Calculated properties

Formula  Symmetry  Method  Result
BaPrCuTe₃  Cmcm, no. 63  r²SCAN+rVV10  me*[100] 0.29 m0; electron effective mass along [001] 0.81 m0; electron effective mass along the b axis 0.82 m0
Ag₃ZnGa₆  P-3m1, no. 164  r2SCAN meta-GGA  ε2 at 0.5 eV excluding the intraband (Drude) term 156; ε2 at 0.75 eV excluding the intraband (Drude) term 89; ε2 at 1 eV excluding the intraband (Drude) term 75; ε2 at 1.25 eV excluding the intraband (Drude) term 55; ε2 at 1.5 eV excluding the intraband (Drude) term 34; ε2 at 2 eV excluding the intraband (Drude) term 23